According to HISS, an O vacancy near the o-Hf0.5Zr0.5O2(100)/a-Al2O3 interface (at a depth of 4.2 Å in amorphous Al2O3 from interface 1, 3-fold coordinated by Al) (remark: one site in one model; not converged with the cell's size; a lower structure may be missing; the same calculation in HSE06 missed its lab check) has a U_eff (q = +1) of -0.12 eV.
According to DFT-r2SCAN, an As vacancy near the interface of pseudomorphic In0.5Ga0.5As on InP(001) (9.6 Å into the In0.5Ga0.5As from interface 2, at a site bonded to 2 Ga + 2 In) (remark: one site in one model; not converged with the cell's size; the same calculation in HSE06 missed its lab check) has a U_eff (q = 0) of -0.06 eV and a U_eff (q = -1) of 0.40 eV.
At the HISS level, an C atom in an interstitial position near the boundary between nitrided SiO2 and 4H-SiC polar faces (0.6 Å into the amorphous SiO2 from interface 2, the C face, (000-1), of 4H-SiC against nitrided SiO2, bonded to 1 N + 1 O + 1 Si at charge +2, bonded to 1 N + 1 O + 2 Si at charge -2) (remark: one site in one model; includes a wider rearrangement of the stack; its depth differs with its charge; the same calculation in HSE06 missed its lab check) shows a U_eff (q = +1) of -0.50 eV and a U_eff (q = 0) of 3.49 eV.
According to TASK, oxygen interstitial near the interface between monoclinic HfO2(001) and amorphous SiO2 (0.3 Å into the monoclinic HfO2 from interface 2, bonded to 2 O at charge +2, bonded to 2 Hf + 1 Si at charge -2) (remark: one site in one model; the defect moves or rebonds away from this site; its depth differs with its charge; the same calculation in HSE06 missed its lab check) has a U_eff (q = +1) of 2.23 eV and a U_eff (q = 0) of 0.47 eV.